DFT-HSE06 predicts that Pb<sub>2</sub>SeTe (Pmm2, no. 25) has a longest Pb bond length in the first coordination shell of 3.462 Å.
DFT-HSE06 gives Pb<sub>4</sub>Cd<sub>2</sub>S<sub>3</sub>Se<sub>3</sub> (C2/m, no. 12) (+2.25% uniaxial strain along [010]) a longest Pb bond length in the first coordination shell of 3.147 Å and a mean transverse strain ε<sub>trans</sub> of -0.660 %.
DFT-r2SCAN predicts that CaPbHf<sub>2</sub>O<sub>6</sub> (Imm2, no. 44) (+1% biaxial strain in the (100) plane) has a longest Pb bond length in the first coordination shell of 2.614 Å and a strain component in the direction normal to (100) of -0.725 %.
DFT-HSE06 gives Ba2PbF6 (Immm) (+1.6% biaxial strain in the (010) plane) a longest Pb bond length in the first coordination shell of 2.638 Å and a strain component in the direction normal to (010) of -1.395 %.
r2SCAN+rVV10 gives PbO (Pnma, no. 62) (-1% biaxial strain in the (100) plane) (remark: doubtful) a longest Pb bond length in the first coordination shell of 2.368 Å.
DFT-r2SCAN gives BaPb<sub>3</sub>S<sub>4</sub> (Cmmm, no. 65) (+1.6% uniaxial strain along [010]) a longest Pb bond length in the first coordination shell of 3.092 Å and a mean transverse strain ε<sub>trans</sub> of -0.194 %.
DFT-r2SCAN gives orthorhombic CsPbBr<sub>3</sub> (Pnma, no. 62) (+1.2% uniaxial strain along [100]) a longest Pb bond length in the first coordination shell of 3.240 Å and a mean transverse strain ε<sub>trans</sub> of -0.384 %.
DFT-HSE06 gives PbCdSn<sub>2</sub>Se<sub>4</sub> (C2/m, no. 12) (+3% biaxial strain in the (010) plane) a longest Pb bond length in the first coordination shell of 3.166 Å and a strain component in the direction normal to (010) of -1.943 %.